formula  symmetry  case  functional  theoretical band-gap energy [eV]
ZrPd5Ag2  I4/mmm, No. 139  (100) surface, slab thickness = 10.1 Å  DFT-HSE06  0.0
YScCu2O2Se2  P4mm, No. 99  -  DFT-PBEsol  1.2